- Ga–Sb bond cleavage in Ga(OH)2(H2O)-SbH2 (a cluster model of GaSb) by HCl in aqueous solution, 3 further explicit waters, etchant at 1 mol/L, its parts already together, a path on which the metal first binds the new group: PBE0-D3(BJ)/SMD//B3LYP-D4 (remark: this method missed its lab check; the change with temperature is unreliable; the metal has fewer neighbors than in many solids, so may react far more easily than its film; the metal may hold too few waters; ωB97M-V's barriers on metals are below measured ones) log10 of the Eyring rate per bond in s⁻¹ (80 °C, 1 mol/L of preassociated etchant) -0.9
- gaseous MnI(CO)3⁻, doublet, anion of: tricarbonyliodomanganese: B2GP-PLYP-D3(BJ)//ωB97X-D3(BJ) (remark: spin-contaminated) electronic energy of the quartet relative to the doublet 1.11 eV
- gas-phase dissociative electron attachment e⁻ + ScH(NHMe)2 → ScH(NHMe) + NHMe⁻: ωB97M-V//ωB97X-D3(BJ) (remark: not checked against measurements) thermochemical threshold energy at 0 K 3.68 eV
- the gas-phase ion-pair formation e⁻ + Mo(CO)2(PMe3) → Mo(CO)(PMe3)⁻ + CO⁺ + e⁻: ωB97M-V//ωB97X-D3(BJ) (remark: not checked against measurements; a ground state's spin is unsure; spin-contaminated) thermochemical threshold energy at 0 K 16.05 eV
- rutile TiO2 supercell (8 formula units) with 2 Ga and 2 Ta substituting for Ti atoms, lowest arrangement found, stress-free, space group Cm, the ideal rutile cell's axes a ≤ b: r²SCAN+rVV10 (remark: not checked against measurements; functionals disagree on whether it's polar; the cell is polar, so this may be a frozen ferroelectric's response; undoped rutile TiO2 comes out much too soft; includes local shifts around the defects) ionic polarization from formal charges 4.8 μC/cm²
- adsorbate-free Ru (0001) facet, C atom (bonded to H and 2 C; one of 3 alike) of intact adsorbed benzene, coverage 0.99 per nm²: r²SCAN+rVV10 bond length C-H 1.09 Å, bond length C-C 1.44 Å, height above the adsorbate-free surface's top heavy atom 2.1 Å
- SiF3 adsorbed on Si-terminated Mo5Si3(110): rev-vdW-DF2 shortest bond from adsorbate Si to surface Mo 2.48 Å, shortest bond from adsorbate F to surface Mo 2.43 Å, longest F-Si bond length within the adsorbate 1.67 Å
- iridium (space group Fm-3m), substitutional Te on the Ir site at the (111) intrinsic stacking fault: r2SCAN meta-GGA (remark: this method missed its lab check) change in the fault energy per 1% of sites (estimated for a dilute random solution) -19.6 mJ/m²